Relaxed structures from a DFT study of Si substituting for Ti at the Σ5 (210)[001] symmetric tilt grain boundary in rock-salt TiN

They can include metastable forms and reference structures, such as a clean host or a free molecule. Learned potentials proposed many of the starting structures, and made any amorphous part.

A slab (N104SiTi103), relaxed in r2SCAN with the first 24 atoms held:
208
Lattice="8.4644 0 0 0 9.4634 0 0 0 37.59" pbc="T T F"
N 0.002 2.404 16.917
N 4.234 2.404 16.917
N 2.118 7.136 16.917
N 6.35 7.136 16.917
Ti 0.002 4.137 17.78
Ti 4.234 4.137 17.78
N 2.118 4.226 17.819
N 6.35 4.226 17.819
Ti 2.118 8.869 17.78
Ti 6.35 8.869 17.78
N 0.002 8.958 17.819
N 4.234 8.958 17.819
Ti 2.118 4.101 19.817
Ti 6.35 4.101 19.817
N 0.002 4.18 19.779
N 4.234 4.18 19.779
Ti 0.002 8.833 19.817
Ti 4.234 8.833 19.817
N 2.118 8.911 19.779
N 6.35 8.911 19.779
N 2.118 2.36 20.672
N 6.35 2.36 20.672
N 0.002 7.091 20.672
N 4.234 7.091 20.672
N 2.122 0.583 6.494
N 6.354 0.583 6.494
N 0.006 5.314 6.494
N 4.238 5.314 6.494
Ti 0.006 0.617 6.674
Ti 4.239 0.617 6.674
Ti 2.123 5.348 6.674
Ti 6.354 5.348 6.674
N 0.006 2.352 7.429
N 4.238 2.352 7.429
N 2.122 7.083 7.429
N 6.354 7.083 7.429
Ti 2.122 2.284 7.564
Ti 6.354 2.284 7.564
Ti 0.006 7.016 7.564
Ti 4.238 7.016 7.564
Ti 0.006 4.172 8.279
Ti 4.238 4.172 8.279
N 2.122 4.288 8.341
N 6.354 4.288 8.341
Ti 2.122 8.904 8.279
Ti 6.354 8.904 8.279
N 0.006 9.019 8.341
N 4.238 9.019 8.341
N 2.122 1.425 9.33
N 6.354 1.425 9.33
N 0.006 6.157 9.33
N 4.238 6.157 9.33
Ti 0.005 1.432 9.385
Ti 4.237 1.432 9.385
Ti 2.121 6.163 9.385
Ti 6.354 6.163 9.385
Ti 2.121 3.393 10.248
Ti 6.353 3.393 10.248
Ti 0.005 8.125 10.248
Ti 4.237 8.125 10.248
N 0.005 3.339 10.267
N 4.237 3.339 10.267
N 2.121 8.071 10.267
N 6.353 8.071 10.267
Ti 2.12 0.503 11.206
Ti 6.353 0.503 11.206
Ti 0.004 5.235 11.205
Ti 4.237 5.235 11.205
N 0.005 0.499 11.26
N 4.237 0.499 11.26
N 2.121 5.23 11.26
N 6.353 5.23 11.26
Ti 0.004 2.392 12.173
N 2.12 2.395 12.162
Ti 4.236 2.392 12.172
N 6.352 2.395 12.162
N 0.004 7.127 12.162
Ti 2.12 7.123 12.173
N 4.236 7.127 12.162
Ti 6.353 7.123 12.173
N 0.004 4.29 13.081
Ti 2.12 4.279 13.138
N 4.236 4.29 13.081
Ti 6.352 4.279 13.138
Ti 0.004 9.011 13.137
N 2.12 9.021 13.081
Ti 4.236 9.011 13.137
N 6.352 9.021 13.081
Ti 2.119 1.411 14.069
Ti 6.352 1.411 14.069
N 0.003 1.457 14.07
N 4.235 1.457 14.07
Ti 0.003 6.143 14.068
Ti 4.236 6.143 14.068
N 2.119 6.189 14.07
N 6.351 6.189 14.07
Ti 0.002 3.373 14.97
N 2.119 3.354 15.014
Ti 4.235 3.373 14.97
N 6.351 3.354 15.014
N 0.003 8.085 15.014
Ti 2.119 8.105 14.971
N 4.235 8.086 15.014
Ti 6.351 8.105 14.971
N 2.118 0.5 15.994
N 6.351 0.5 15.994
Ti 0.003 0.594 16.032
Ti 4.235 0.594 16.032
N 0.002 5.231 15.995
N 4.234 5.231 15.995
Ti 2.119 5.326 16.032
Ti 6.351 5.325 16.032
Ti 2.118 2.451 16.754
Ti 6.35 2.451 16.755
Ti 0.002 7.183 16.755
Ti 4.234 7.183 16.755
Ti 0.002 2.41 20.838
Ti 4.233 2.411 20.839
Ti 2.117 7.139 20.837
Ti 6.351 7.14 20.838
N 0.002 0.456 21.599
N 4.234 0.456 21.599
Ti 2.119 0.557 21.565
Ti 6.349 0.557 21.563
N 2.118 5.19 21.607
N 6.35 5.189 21.602
Ti 0.004 5.285 21.562
Ti 4.232 5.285 21.563
N 0.003 3.309 22.581
Ti 2.117 3.332 22.622
N 4.233 3.308 22.583
Ti 6.351 3.331 22.622
N 2.118 8.043 22.581
N 6.35 8.042 22.58
Ti 0.001 8.055 22.613
Ti 4.235 8.056 22.616
Ti 0.003 1.364 23.523
N 2.119 1.411 23.522
Ti 4.233 1.363 23.522
N 6.349 1.412 23.522
N 0.001 6.143 23.526
Ti 2.119 6.1 23.535
N 4.234 6.143 23.527
Ti 6.348 6.096 23.526
Ti 0.005 4.233 24.456
N 2.119 4.243 24.519
Ti 4.231 4.231 24.46
N 6.35 4.247 24.512
N 0.003 8.978 24.507
Ti 2.119 8.963 24.473
N 4.232 8.977 24.514
Ti 6.349 8.964 24.452
Ti 2.121 2.337 25.428
Ti 6.347 2.348 25.419
N 0.004 2.355 25.425
N 4.232 2.352 25.435
Ti 0.001 7.09 25.432
N 2.119 7.075 25.422
Ti 4.234 7.085 25.431
N 6.348 7.079 25.421
N 2.118 0.45 26.346
N 6.349 0.454 26.324
N 0.004 5.188 26.336
N 4.232 5.184 26.342
Ti 0.009 0.475 26.38
Ti 4.227 0.467 26.397
Ti 2.126 5.202 26.402
Ti 6.343 5.191 26.389
Ti 0.015 3.346 27.339
N 2.119 3.287 27.347
N 6.348 3.303 27.318
N 0.006 8.02 27.308
N 4.227 8.031 27.338
Ti 2.114 8.058 27.296
Ti 6.348 8.073 27.317
Ti 4.221 3.347 27.366
Ti 2.132 1.349 28.25
N 0.006 1.392 28.239
Ti 6.347 1.397 28.189
Ti 0.014 6.107 28.224
Ti 4.22 6.113 28.224
N 4.236 1.381 28.273
N 2.118 6.113 28.284
N 6.348 6.119 28.255
Ti 0 8.866 29.222
N 6.365 8.982 29.227
N 4.228 4.232 29.278
Ti 6.359 4.162 29.295
N 0.004 4.254 29.255
Ti 4.249 8.898 29.334
Ti 2.103 4.144 29.361
N 2.107 9.016 29.379
Ti 0.004 2.287 29.976
Ti 2.125 7.021 30.046
Ti 6.347 6.984 30.012
Ti 4.239 2.215 30.053
N 6.37 2.332 30.139
N 2.105 2.197 30.233
N 0 7.063 30.156
N 4.235 7.055 30.165
Ti 6.403 0.6 30.884
Ti 4.236 5.32 30.929
Ti 8.462 5.335 30.926
N 4.47 0.546 30.994
N 8.456 0.555 31.01
Si 1.796 0.565 31.069
N 2.114 5.285 31.098
N 6.352 5.293 31.096

A slab (N104SiTi103), relaxed in r2SCAN with the first 24 atoms held:
208
Lattice="8.4644 0 0 0 9.4634 0 0 0 37.59" pbc="T T F"
N 0.002 2.404 16.917
N 4.234 2.404 16.917
N 2.118 7.136 16.917
N 6.35 7.136 16.917
Ti 0.002 4.137 17.78
Ti 4.234 4.137 17.78
N 2.118 4.226 17.819
N 6.35 4.226 17.819
Ti 2.118 8.869 17.78
Ti 6.35 8.869 17.78
N 0.002 8.958 17.819
N 4.234 8.958 17.819
Ti 2.118 4.101 19.817
Ti 6.35 4.101 19.817
N 0.002 4.18 19.779
N 4.234 4.18 19.779
Ti 0.002 8.833 19.817
Ti 4.234 8.833 19.817
N 2.118 8.911 19.779
N 6.35 8.911 19.779
N 2.118 2.36 20.672
N 6.35 2.36 20.672
N 0.002 7.091 20.672
N 4.234 7.091 20.672
N 2.121 0.587 6.495
N 6.353 0.587 6.495
N 0.005 5.318 6.495
N 4.237 5.318 6.495
Ti 0.005 0.62 6.674
Ti 4.237 0.62 6.675
Ti 2.121 5.352 6.675
Ti 6.353 5.352 6.675
N 0.004 2.356 7.43
N 4.237 2.356 7.43
N 2.121 7.087 7.43
N 6.353 7.087 7.43
Ti 2.12 2.288 7.565
Ti 6.353 2.288 7.565
Ti 0.004 7.02 7.564
Ti 4.237 7.02 7.565
Ti 0.004 4.176 8.28
Ti 4.237 4.176 8.28
N 2.12 4.291 8.341
N 6.353 4.291 8.341
Ti 2.121 8.908 8.28
Ti 6.353 8.908 8.28
N 0.005 9.023 8.341
N 4.237 9.023 8.341
N 2.12 1.429 9.331
N 6.353 1.429 9.331
N 0.004 6.16 9.331
N 4.237 6.16 9.331
Ti 0.004 1.435 9.386
Ti 4.236 1.435 9.386
Ti 2.12 6.167 9.386
Ti 6.353 6.167 9.386
Ti 2.12 3.397 10.249
Ti 6.352 3.397 10.249
Ti 0.004 8.128 10.249
Ti 4.236 8.128 10.249
N 0.004 3.342 10.268
N 4.236 3.342 10.268
N 2.12 8.074 10.268
N 6.352 8.074 10.268
Ti 2.119 0.506 11.206
Ti 6.352 0.506 11.206
Ti 0.003 5.238 11.206
Ti 4.236 5.238 11.206
N 0.004 0.502 11.26
N 4.236 0.502 11.26
N 2.12 5.233 11.26
N 6.352 5.233 11.26
Ti 0.004 2.394 12.174
N 2.119 2.398 12.162
Ti 4.236 2.394 12.174
N 6.352 2.398 12.162
N 0.003 7.129 12.163
Ti 2.12 7.126 12.173
N 4.236 7.129 12.163
Ti 6.352 7.126 12.173
N 0.003 4.292 13.082
Ti 2.119 4.282 13.138
N 4.236 4.292 13.082
Ti 6.352 4.282 13.138
Ti 0.003 9.013 13.138
N 2.119 9.024 13.082
Ti 4.236 9.013 13.138
N 6.352 9.024 13.082
Ti 2.119 1.413 14.068
Ti 6.351 1.413 14.068
N 0.003 1.459 14.07
N 4.235 1.459 14.07
Ti 0.003 6.144 14.069
Ti 4.235 6.144 14.069
N 2.119 6.191 14.07
N 6.351 6.191 14.07
Ti 0.002 3.375 14.971
N 2.119 3.355 15.014
Ti 4.234 3.374 14.971
N 6.351 3.355 15.014
N 0.003 8.087 15.014
Ti 2.119 8.106 14.971
N 4.235 8.087 15.014
Ti 6.35 8.106 14.971
N 2.118 0.5 15.995
N 6.35 0.5 15.995
Ti 0.003 0.595 16.031
Ti 4.235 0.595 16.031
N 0.002 5.232 15.995
N 4.234 5.232 15.995
Ti 2.119 5.326 16.032
Ti 6.351 5.326 16.032
Ti 2.118 2.451 16.755
Ti 6.35 2.451 16.755
Ti 0.002 7.183 16.755
Ti 4.234 7.183 16.755
Ti 0.002 2.408 20.837
Ti 4.234 2.41 20.836
Ti 2.117 7.138 20.833
Ti 6.351 7.138 20.832
N 0.002 0.462 21.608
N 4.234 0.455 21.598
Ti 2.117 0.55 21.558
Ti 6.353 0.55 21.557
N 2.118 5.185 21.599
N 6.351 5.185 21.599
Ti 0.002 5.291 21.566
Ti 4.235 5.287 21.567
N 0.003 3.311 22.578
Ti 2.119 3.329 22.619
N 4.235 3.309 22.58
Ti 6.351 3.329 22.618
N 2.118 8.04 22.581
N 6.351 8.04 22.579
Ti 0.003 8.06 22.62
Ti 4.234 8.058 22.616
Ti 0.003 1.372 23.543
N 2.119 1.41 23.523
Ti 4.234 1.361 23.517
N 6.351 1.41 23.52
N 0.004 6.141 23.527
Ti 2.121 6.096 23.515
N 4.235 6.143 23.524
Ti 6.349 6.097 23.515
Ti 0.004 4.232 24.48
N 2.118 4.247 24.515
Ti 4.235 4.231 24.455
N 6.354 4.248 24.51
N 0.003 8.968 24.511
Ti 2.119 8.966 24.463
N 4.235 8.971 24.502
Ti 6.35 8.966 24.463
N 0.003 2.342 25.43
Ti 2.12 2.346 25.428
N 4.235 2.348 25.419
Ti 6.35 2.353 25.42
Ti 0.006 7.064 25.428
N 2.12 7.079 25.436
Ti 4.233 7.075 25.415
N 6.351 7.077 25.432
N 2.114 0.448 26.334
N 6.354 0.438 26.319
N 4.237 5.188 26.334
Ti 8.461 0.446 26.366
Ti 4.238 0.458 26.369
N 0.006 5.186 26.364
Ti 2.106 5.189 26.398
Ti 6.369 5.186 26.389
Ti 0.011 3.308 27.285
N 2.12 3.296 27.328
Ti 4.237 3.349 27.332
N 6.357 3.293 27.315
N 0.004 8.037 27.341
N 4.234 8.02 27.317
Ti 2.126 8.083 27.361
Ti 6.344 8.063 27.36
Ti 2.155 1.387 28.19
N 4.238 1.379 28.239
Ti 6.304 1.37 28.155
Ti 4.244 6.105 28.222
Ti 0.006 6.182 28.216
N 8.458 1.425 28.336
N 2.113 6.112 28.269
N 6.361 6.115 28.263
Ti 2.181 4.126 29.312
N 4.248 4.238 29.259
Ti 6.314 4.187 29.271
Ti 0.014 8.848 29.311
Ti 4.226 8.863 29.291
N 2.117 8.989 29.269
N 6.348 8.972 29.252
N 0.02 3.904 29.48
Si 8.251 2.16 29.947
Ti 4.283 2.258 29.993
Ti 2.1 6.972 30.041
Ti 6.387 6.973 30.048
N 2.215 2.311 30.09
N 6.431 2.296 30.099
N 4.239 7.047 30.172
N 0.012 7.08 30.236
Ti 6.258 0.55 30.91
Ti 2.169 0.645 30.9
Ti 0.011 5.286 30.921
Ti 4.247 5.323 30.93
N 0.024 0.799 31.016
N 4.246 0.562 31.117
N 2.134 5.264 31.091
N 6.356 5.263 31.094
